Computed values

Formula & Symmetry & Case & Theory & Remark & Result \\
\hline
amorphous In-Ga-Zn oxide (In:Ga:Zn = 1:4:1) & - & O atom (neighbours Ga at 1.82 Å (which has 3 O), Ga at 1.99 Å (5 O), In at 2.18 Å (5 O); 5.64 Å from the defect) at an O vacancy holding one H (charge 0; as H on metal; the missing O was bonded to 1 In, 1 Ga and 2 Zn; nearest metals Zn at 1.7 Å, Zn at 1.9 Å, Ga at 2.2 Å, In at 2.4 Å and Ga at 3.5 Å) & HSE06 on r2SCAN geometries & a learned potential made the glass; this form is never the stable one in HSE06 & l = 0 component of the spin population in the atom's PAW augmentation sphere 0.006 electrons; l = 1 projected spin population in the atom's PAW augmentation sphere 0.083 electrons \\
clean (-111)-oriented monoclinic HfO₂ surface & - & C atom (in C4F5; bonded to 2 F and C, and to O of the surface) of reacted hexafluorobutadiene (split into C4F5 (on Hf and O) and F (on Hf)), adsorbed at an areal density of 0.76/nm² & PBEsol ΔSCF on r2SCAN+rVV10 geometries & not checked against measurements; other products may be lower & C 1s CLS vs. the C site with 2 F and one C as bonded neighbors in gas-phase C₄F₆ 0.39 eV \\
hydroxylated low-cristobalite SiO₂(101) with 4.9 non-geminal silanols per nm² & - & etch step (*O)2(*S)SiF + H2O(g) → (*O)(*S)SiF(OH) + *OH (H2O breaking the Si-O back bond; S in place of one of the site's O neighbours), 1.63 nm² supercell & r2SCAN+rVV10 & not checked against measurements & initial-state adsorption energy E_ads (negative values indicate binding) -0.65 eV; reaction energy with the separated reactants as the zero of energy 0.31 eV; E_rxn at the lowest-energy site found, separated reactants → product -0.18 eV \\
Cu & Fm-3m & under a constant hydrostatic pressure of 4 GPa, in tension along [100], other stresses relaxed, stress and strain counted from the hydrostatic state & DFT-r2SCAN & past the first instability in r2SCAN & transverse strain ε_⊥ orthogonal to [010] and the load under an applied tensile strain of 25% -5.7 %; transverse strain ε_⊥ orthogonal to [010] and the load under an applied tensile strain of 27.5% -6.0 %; transverse strain ε_⊥ orthogonal to [010] and the load under an applied tensile strain of 30% -6.2 %; transverse strain ε_⊥ orthogonal to [010] and the load under an applied tensile strain of 32.5% -6.4 %; transverse strain ε_⊥ orthogonal to [010] and the load under an applied tensile strain of 35% -6.5 %; transverse strain ε_⊥ orthogonal to [010] and the load under an applied tensile strain of 37.5% -6.6 % \\
Rh (rhodium) & Fm-3m, #225 & (111)[11-2] shear superimposed on a constant hydrostatic tensile stress of 2 GPa, other stress components relaxed, stress and strain relative to the hydrostatic state & DFT-r2SCAN & not checked against measurements & theoretical strength in shear τ_th (first local maximum of the Cauchy stress) 12.1 GPa; γ_eng at τ_peak 14 % \\
isolated Ga atom on defective free-standing ML 1T-ZrS₂ (one V_S, upper S sublayer) & - & adsorbed state for incidence from below & r2SCAN+rVV10 & the spin state depends on the k-mesh & Ga magnetic moment (Hirshfeld) 0.00 Bohr magnetons; total magnetisation 1 Bohr magnetons \\
bixbyite indium oxide & - & Zn(In), ground-state configuration in each charge state & DFT-r2SCAN & not checked against measurements & relaxation volume ΔV_rel of the -1 charge state, Fermi energy at the valence band edge -3.8 Å3; relaxation volume for q = -1, E_F at the CBM -9.2 Å3; change in formation energy per unit tensile biaxial strain in the (001) plane for charge state -1 with the Fermi level at the valence band maximum 40 meV/%; dE_f/dε for uniaxial stress ∥ [110] (ε > 0 in tension, q = -1, E_F = E_VBM, min. over orientations) 10 meV/%; strain coefficient of the formation energy (tension positive) for uniaxial loading along [110] with free lateral relaxation, most positive over orientations, charge -1, Fermi level at E_V 18 meV/% \\
NH₃* on Al/Co-terminated CoAl(110) & - & - & rev-vdW-DF2 & - & ΔE_ZPE upon adsorption 0.11 eV; net adsorbate charge (Bader partitioning of the electron density) 0.10 e; ΔWF on adsorption, 0.91 nm² per adsorbate -0.91 eV; highest-frequency harmonic mode of the adsorbate 3425 cm-1 \\
the gas-phase dissociative electron attachment e⁻ + Nb(NtBu)(OH) → Nb(OH) + NtBu⁻ & - & - & r2SCAN-D4//ωB97X-D3(BJ) & not checked against measurements; a ground state's spin is unsure & thermodynamic threshold (T = 0 K) 4.89 eV \\
amorphous Ga-Zn-O with Ga:Zn = 5:1 & - & Zn atom (neighbours O at 2.01, 2.01 and 2.15 Å; H at 1.68 Å; nearest metal Ga at 3.06 Å; 1.68 Å from the defect) at interstitial H (charge -1; as H on metal; nearest metals Zn at 1.7 Å, Ga at 1.7 Å, Zn at 3.1 Å, Ga at 3.2 Å and Zn at 3.2 Å) & LAK on r2SCAN geometries & such values missed their lab check; a learned potential made the glass; usually not the lowest form at this charge; includes a lasting rearrangement of the glass & nuclear quadrupole coupling constant C_Q of ⁶⁷Zn -18.7 MHz; EFG asymmetry parameter η 0.89 \\
amorphous multicomponent oxide with In, Ga and Zn cations in a mole ratio of 2:1:2 & - & Ga atom (neighbours O at 1.85, 1.86, 1.89 and 1.89 Å; nearest metal In at 3.02 Å; 2.02 Å from the defect) at an O vacancy (charge +1; the missing O was bonded to 1 In and 2 Ga; nearest metals Ga at 1.6 Å, Ga at 2.0 Å, In at 2.5 Å, Zn at 3.4 Å and Zn at 3.5 Å) & DFT-r2SCAN & a learned potential made the glass; the structure isn't a minimum in HSE06; it may ionize in a larger cell; this form is never the stable one in HSE06 & l = 0 component of the spin population in the atom's PAW augmentation sphere -0.001 electrons; l = 1 projected spin population in the atom's PAW augmentation sphere 0.000 electrons; n_d↑ − n_d↓ in the atom's PAW sphere 0.004 electrons \\
Mo(PF₂)(PF₃)₃(ads) → Mo(PF₃)₃(ads) + PF₂(ads) on Mo(110) & - & - & r2SCAN+rVV10//rev-vdW-DF2 & the same calculation in rev-vdW-DF2 missed its lab check & activation barrier relative to the adsorbed reactant 0.71 eV \\
Al₃Sc (scandium trialuminide) & Pm-3m, #221 & free-standing 1.02 nm thick (100) film, thickness 5 atomic layers, two Al-terminated surfaces, plus an ordered top-side N adlayer, areal density 6 at./nm² & PBEsol on rescaled r2SCAN geometries & not checked against measurements & adsorption energy per N atom relative to ½ N₂ (negative = bound, no ZPE) -1.24 eV \\
InGaZnO₄ in the amorphous phase & - & In atom (with a share of the trapped electrons; neighbours O at 2.04, 2.19 and 2.22 Å; nearest metal Ga at 2.63 Å; 2.53 Å from the defect) at an O vacancy holding one H (charge -1; as H on metal; the missing O was bonded to 1 In and 3 Ga; nearest metals Ga at 2.0 Å, Ga at 2.2 Å, Ga at 2.5 Å, In at 2.5 Å and In at 2.9 Å) & DFT-r2SCAN & not checked against measurements; a learned potential made the glass; metals trap two of the electrons, and in HSE06 such forms are almost never as stable as charge +1; without the cell's charged background, about 0.2 eV higher per unit of positive charge; with the core hole its sign may differ & In 1s XPS binding energy shift (initial-state approximation) referenced to the mean of all In sites in the defect-free film 0.54 eV; initial-state In 1s core-level binding energy shift relative to the same atom in the defect-free structure 0.83 eV \\
Mo at the symmetric [1-210] tilt grain boundary with (10-13) boundary plane in hcp Ru & - & most favorable segregation site, 1 solute per 0.67 nm² & DFT-r2SCAN & - & nearest Ru neighbor distance of the Mo solute 2.72 Å; Q_Bader(Mo solute) 0.84 e; V_Vor(Mo solute) 14.8 Å3 \\
bare TiN(100) & - & reaction Hf(MeCp)2Me(OMe) → Hf(MeCp)2(OMe)* + Me* (Hf(MeCp)2Me(OMe) = methoxo(methyl)bis(methylcyclopentadienyl)hafnium), 1.16 nm² cell & optB88-vdW//r2SCAN+rVV10 & not checked against measurements & E(adsorbed products) − E(separated reactants) -1.55 eV \\
fcc gold & - & nearest-neighbor V(Au)–Ti(Au) pair, at the lowest point of the migration energy curve & DFT-r2SCAN & - & site-projected magnetic moment at the solute, μ_solute 0.9 Bohr magnetons; total magnetization change on defect formation 1.6 Bohr magnetons \\
NiAl (nickel monoaluminide) & Pm-3m, #221 & Brᵢ, 1 bar Br₂ atmosphere, in the absence of compound formation & PBEsol on rescaled r2SCAN geometries & not checked against measurements; the small cell strains the interstitial, raising its energy & log₁₀ c_eq (dissolved Br atoms per host atom, T = 100 °C) -99.1; log₁₀ c_eq (dissolved Br atoms per host atom, T = 400 °C) -56.9; log₁₀ c_eq (dissolved Br atoms per host atom, T = 800 °C) -37.2 \\
bare W(100) & - & one impact of a neutral 8 eV He atom, incident along the normal, on a line that passes 1.65 Å from W at the top and 1.80 Å from W at the top, slab at 0 K & r2SCAN molecular dynamics & not checked against measurements; one trajectory, not a mean & kinetic energy E_k of He after scattering from the surface 7.28 eV; percentage of initial kinetic energy retained by the reflected helium 90.9 %; final polar angle of the scattered He atom relative to the surface normal 26 deg; scattering angle θ of reflected helium (from the direction of incidence) 154 deg \\
gas-phase electron-impact dissociative ionization CrO₂F₂ + e⁻ → F⁺ + CrO₂F + 2e⁻ & - & - & PBE0-D3(BJ)//ωB97X-D3(BJ) & not checked against measurements; the double hybrid and the other functionals disagree & thermodynamic threshold (T = 0 K) 21.57 eV \\
clean (0001)-oriented α-Al₂O₃ surface & - & surface O atom (bonded to 3 Al, and to Si of the adsorbate; 0.1 Å below the adsorbate-free surface's top heavy atom; one of 3 alike) beside reacted SiH2 (split into Si (on O) and 2 × H (on Al)), adsorbed at an areal density of 0.73/nm² & HSE06 ΔSCF on r2SCAN+rVV10 geometries & its lab check passed, but had no case like this; other products may be lower & O 1s binding energy (referenced to the vacuum level of the adsorbate-free surface, calibrated to one measured line) 536.15 eV; oxygen 1s core-electron binding energy shift (ΔCEBE) from the same level in the substrate 0.92 eV \\
amorphous In-Ga-O with In:Ga = 1:5 & - & O atom (neighbours Ga at 1.83 Å (which has 4 O), Ga at 2.01 Å (5 O), In at 2.24 Å (5 O); 3.27 Å from the defect) at an O vacancy (charge 0; the missing O was bonded to 2 In and 2 Ga; nearest metals In at 2.0 Å, In at 2.0 Å, Ga at 2.1 Å, Ga at 2.5 Å and Ga at 3.1 Å) & LAK ΔSCF on r2SCAN geometries & not checked against measurements; a learned potential made the glass & O 1s core-level binding energy shift relative to the O average in the defect-free film -0.62 eV \\
4H-silicon carbide & - & Ga(C), 4H, hexagonal carbon site, -1 charge state, electron-phonon scattering neglected, isotropic average & r2SCAN + T-matrix and Boltzmann transport & this method missed its lab check on dopants that give free carriers; the defect's scattering is probably a little low & k_L (300 K, defect conc. 1e17 cm⁻³) 426 W/m-K; lattice component of the thermal conductivity at 300 K with 1 × 10¹⁸ defects per cm³ 405 W/m-K; phonon thermal conductivity at 300 K and a defect density of 1 × 10¹⁹ cm⁻³ 321 W/m-K; lattice thermal conductivity (LTC) with 1 × 10^20 defects/cm^3 at T = 300 K 175 W/m-K \\
the reaction SiHF2* → SiHF* + F* on Si-terminated C49-TiSi2(021) (axes a < c < b) & - & - & r2SCAN+rVV10//rev-vdW-DF2 & the same calculation in rev-vdW-DF2 missed its lab check & activation barrier relative to the adsorbed reactant 0.87 eV \\